When the reaction O-[C4H12NSi]* + Ru(EtCp)(dmpd) → O-Ru(EtCp)* + [C4H12NSi]dmpd (Ru(EtCp)(dmpd) = (2,4-dimethylpentadienyl)(ethylcyclopentadienyl)ruthenium) at a full inhibitor layer of bis(dimethylamino)dimethylsilane (bound by SiMe2(NMe2)2 + H* → SiC4H12N* + C2H7N; 0.7 per nm²) on methylated a-SiO2 slab modeling SiOCH, bearing 2.8 Si-CH3 groups and 1.4 OH groups per nm² (1.45 nm² cell) is calculated with r²SCAN+rVV10 (remark: one patch of a glass that a learned potential made; the slab may have a lower form), the qB(reacting O, TS) from Bader charge analysis is -1.66 e, the qB(reacting Si, TS) from Bader charge analysis is 2.95 e, the qB(reacting Ru, TS) from Bader charge analysis is 0.71 e and the qB(reacting C, TS) from Bader charge analysis is -0.24 e.
We ran HSE06 on r²SCAN geometries on an O atom (bonded to 1 In and 2 Ga; 3.30 Å from the defect) at interstitial H (charge +1; as a hydroxyl; nearest metals Zn at 2.4 Å, Zn at 2.4 Å, Zn at 2.4 Å, Ga at 2.4 Å and In at 2.7 Å) in InGaZnO4 (amorphous, low density, 5.53 g/cm³) (remark: such values missed their lab check; a learned potential made the glass) and found that its C_Q(¹⁷O) is 5.58 MHz.